Computed values

1. Ba$_{2}$SrMg$_{2}$Cu$_{2}$P$_{4}$ (No. 164): HSE06 theoretical minimum vertical gap between the valence and conduction bands 1.48 eV, theoretical energy gap including spin-orbit interaction 0.79 eV, mass per unit volume 4.27 g/cm^3, decomposition energy (negative if stable) 8 meV atom⁻¹
2. BaSrSi$_{3}$O$_{8}$ (No. 14): HSE06 theoretical minimum vertical gap between the valence and conduction bands 6.16 eV
3. ordered Ba$_{0.75}$Sr$_{0.25}$O$_{2}$ (No. 12): HSE06 theoretical minimum vertical gap between the valence and conduction bands 3.95 eV
4. ordered Ge$_{0.5}$Si$_{0.5}$O$_{2}$ (No. 5): HSE06 theoretical minimum vertical gap between the valence and conduction bands 6.18 eV